Computed values

tetragonal niobium phosphide in I41md was studied in r²SCAN, where its work of adhesion to Cu(111) by r2SCAN equals 2.73 J/m² and its wetting ratio with Cu(111) by r2SCAN equals 0.87.
tetragonal Ru4YSi2 in P42/mnm was studied in r²SCAN, where its magnetic moment equals 0.00 μB per atom.
Within r2SCAN+rVV10, cubic NaCl(100)/rhombohedral NaScO2(10-14) is found to have a work of separation of 0.320 J/m², a shortest distance across of 2.46 Å and an interface dipole of 0.260 eV.
Ti2WB2 in Cmmm was studied in r²SCAN, where its bulk modulus equals 235 GPa.
Ge2SiAs4 in I-4 was studied in r²SCAN, where its shear modulus equals 36 GPa and its Young's modulus equals 89 GPa.
rhombohedral RbNdO2(10-14) covered by cubic AlP(110) was studied in r2SCAN+rVV10 with HSE06 band edges (remark: 4f levels left out), where its valence offset (film less substrate) equals 1.92 eV and its conduction offset (film less substrate) equals -0.609 eV.
Within r2SCAN+rVV10, Pbam Ru5Si3(010) on Fm-3m NaBr(100) (remark: this method failed a lab check: work of separation) is found to have a work of separation of 0.635 J/m².
a ZnSe0.75Te0.25/Zn0.625Mg0.375Se heterostructure, strained to Zn0.625Mg0.375Se (001) was studied in HSE06+SOC, where its electron barrier from the first layer into the second equals 0.0231 eV, its hole barrier from the first layer into the second equals 0.702 eV, its calculated first layer's gap equals 1.95 eV and its calculated second layer's gap equals 2.67 eV.
a Hg0.6875Cd0.3125Te/Cd0.625Mg0.375Se0.25Te0.75 heterostructure, strained to CdTe (001) was studied in HSE06+SOC, where its electron barrier from the first layer into the second equals 0.996 eV, its hole barrier from the first layer into the second equals 0.544 eV, its calculated first layer's gap equals 0.105 eV and its calculated second layer's gap equals 1.65 eV.
the tetragonal WSi2(001)/cubic AlSb(100) interface, lattice match 2 was studied in r2SCAN+rVV10 with HSE06 band edges (remark: this method failed a lab check: a barrier's change between two metals on one substrate), where its electron barrier equals 1.18 eV and its hole barrier equals 0.372 eV.
tetragonal Ti5Se4(100)/cubic ZrO2(111) was studied in r2SCAN+rVV10 (remark: this method failed a lab check: work of separation), where its work of separation equals 0.527 J/m².
rhombohedral Ga7InHg4O16 in R-3m was studied in r2SCAN+rVV10, where its energy above competing phases equals 38 meV/atom.
Within r2SCAN+rVV10 with HSE06 band edges, the Sr-terminated SrZrO3(101)–Co(0001) interface is found to have an electron barrier of 1.64 eV.
an In0.5Ga0.5As0.5625P0.4375/Al0.3125Ga0.6875As heterostructure, strained to GaAs (001) was studied in HSE06+SOC, where its electron barrier from the first layer into the second equals 0.376 eV, its hole barrier from the first layer into the second equals 0.0802 eV, its calculated first layer's gap equals 1.26 eV and its calculated second layer's gap equals 1.72 eV.
Sc4VCr7B8C4 in Amm2 was studied in r²SCAN (remark: the magnetic order is undecided), where its largest atomic moment equals 0.87 μB, its magnetisation equals 0.02 T, its size of the spin polarisation at Fermi level equals 6 % and its lead of parallel spins over the best other order equals -3 meV per magnetic atom.
Within r²SCAN, orthorhombic MnZn2O3 in Cmc21 is found to have a bulk modulus of 139 GPa.
the cubic TiN(100)/orthorhombic SiB3(110) interface was studied in r2SCAN+rVV10 with HSE06 band edges (remark: this method failed a lab check: a barrier's change between two metals on one substrate), where its electron barrier equals 1.36 eV and its hole barrier equals 0.826 eV.
Within r2SCAN+rVV10 with HSE06 band edges, monoclinic Cu2SiS3(010) covered by tetragonal CuGaS2(110) is found to have a valence offset (film less substrate) of -0.394 eV and a conduction offset (film less substrate) of -0.717 eV.
Nb2CS MAX phase in P63/mmc was studied in LDA, where its density equals 7.26 g/cm³, its energy above competing phases equals -12 meV/atom and its states at Fermi level equals 0.39 per eV per atom.
I4/mmm MoSi2(101) on I-4 BPO4(100) was studied in r2SCAN+rVV10 with HSE06 band edges (remark: this method failed a lab check: a barrier's change between two metals on one substrate), where its electron barrier equals 2.70 eV and its hole barrier equals 6.94 eV.
cubic Nb(110)/cubic CaS(100) was studied in r2SCAN+rVV10, where its shortest distance across equals 2.62 Å and its interface dipole equals 2.44 eV.
the rhombohedral PdCoO2(01-15)/rhombohedral Al2O3(0001) interface, lattice match 2 was studied in r2SCAN+rVV10 with HSE06 band edges (remark: this method failed a lab check: a barrier's change between two metals on one substrate), where its electron barrier equals 6.19 eV and its hole barrier equals 2.01 eV.
Zr2CuAl8 in P4/mmm was studied in GGA-PBEsol, where its formation energy equals -0.36 eV per atom.
the cubic Au(100)/orthorhombic CsPbBr3(010) interface was studied in r2SCAN+rVV10 with HSE06 band edges (remark: this method failed a lab check: a barrier's change between two metals on one substrate), where its hole barrier equals 0.787 eV.
cubic ZnSe(110) covered by cubic ZnGa2O4(110) was studied in r2SCAN+rVV10 with HSE06 band edges, where its valence offset (film less substrate) equals -2.51 eV and its conduction offset (film less substrate) equals -0.436 eV.
Within r2SCAN+rVV10 with HSE06 band edges, ML SnO supported on TaS2 (remark: this method failed a lab check: a barrier's change between two contacts, against spectra) is found to have an electron barrier of 3.27 eV and a hole barrier of 0.719 eV.
monoclinic TaS3(10-1)/hexagonal ZnO(10-10) was studied in r2SCAN+rVV10, where its shortest distance across equals 2.37 Å and its interface dipole equals -0.413 eV.
orthorhombic Cd2Sr2SbAsF2 in Pmma was studied in r²SCAN, where its volume equals 22.5 Å³ per atom.
P63/mmc MoSe2(0001) on P-3m1 Ba5Ta4O15(0001) was studied in r2SCAN+rVV10, where its work of separation equals 0.383 J/m², its shortest distance across equals 3.46 Å and its interface dipole equals 0.407 eV.
Within r2SCAN+rVV10 with HSE06 band edges, P4/mmm Ba2Nb5O9(001) on Fm-3m CaSe(100) (remark: this method failed a lab check: a barrier's change between two metals on one substrate) is found to have an electron barrier of 1.59 eV and a hole barrier of 1.25 eV.
Fm-3m TiN(100) on F-43m SiC(110) was studied in r2SCAN+rVV10 (remark: this method failed a lab check: work of separation), where its work of separation equals 2.47 J/m².
trigonal Mg2YN2 in P-3m1 was studied in vdW-DF-cx, where its energy given off on taking up solid Mg equals 0.00 eV per Mg atom.